Calculated properties

According to PBE+D3(BJ), Au$_2$ClI in Amm2, No. 38 (remark: without LO-TO splitting) has a highest zone-center phonon of 231 cm⁻¹.
At the SevenNet-l3i5 (machine-learned potential) level, NaAuH$_2$O$_2$ in Pm, No. 6 (remark: doubtful: it relaxed to a cell whose proportions differ from the given one's by over 8%; without LO-TO splitting) shows a highest zone-center phonon of 3673 cm⁻¹.
At the MACE-MPA-0 (machine-learned potential) level, InAuSb$_2$ in P3m1, No. 156 (remark: without LO-TO splitting) shows a highest zone-center phonon of 164 cm⁻¹.
At the MACE-MPA-0 (machine-learned potential) level, GeTiO3 in Pm-3m (remark: without LO-TO splitting) shows a highest zone-center phonon of 521 cm⁻¹.
At the PET-MAD-S 1.6 (machine-learned potential) level, AgAl in P-6m2 (+2.4% biaxial strain in the (0001) plane) (remark: without LO-TO splitting) shows a highest zone-center phonon of 241 cm⁻¹.
According to PET-OMat-S (machine-learned potential), WMn in Pm-3m (remark: not the ground state; without LO-TO splitting) has a highest zone-center phonon of 143 cm⁻¹.
According to LDA, In$_2$PAs in P$\bar{4}$m2, No. 115 (uniaxially strained by +0.75% along [001]) (remark: without LO-TO splitting) has a highest zone-center phonon of 305 cm⁻¹.
At the PET-OMat-S (machine-learned potential) level, TiAu$_2$ in I4/mmm, No. 139 (remark: without LO-TO splitting) shows a highest zone-center phonon of 204 cm⁻¹.
According to PBEsol, AlIn$_3$P$_4$ in P$\bar{4}$3m, No. 215 (remark: without LO-TO splitting) has a highest zone-center phonon of 394 cm⁻¹.
According to PBE, 4H-Au (remark: without LO-TO splitting) has a highest zone-center phonon of 131 cm⁻¹.
According to PET-OMAD-S (machine-learned potential), In$_2$AlPSb$_2$ in Imm2, No. 44 (remark: without LO-TO splitting) has a highest zone-center phonon of 342 cm⁻¹.
At the SevenNet-0 (machine-learned potential) level, ZnHgS2 in P-4m2 (remark: without LO-TO splitting) shows a highest zone-center phonon of 275 cm⁻¹.
According to MACE-MPA-0 (machine-learned potential), AlIn$_2$GaS$_6$ in R3, No. 146 (remark: without LO-TO splitting) has a highest zone-center phonon of 328 cm⁻¹.
According to PBE, Ca$_2$NH in P$\bar{3}$m1, No. 164 (sheared by +1.5% between the [11$\bar{2}$0] and [1$\bar{1}$00] axes) (remark: without LO-TO splitting) has a highest zone-center phonon of 738 cm⁻¹.
At the MACE-MPA-0 (machine-learned potential) level, TiHf$_2$NbSi$_4$ in Pmmm, No. 47 (remark: without LO-TO splitting) shows a highest zone-center phonon of 365 cm⁻¹.
According to PET-MAD-S 1.6 (machine-learned potential), NbTi$_3$Si$_4$ in Pmmm, No. 47 (remark: without LO-TO splitting) has a highest zone-center phonon of 405 cm⁻¹.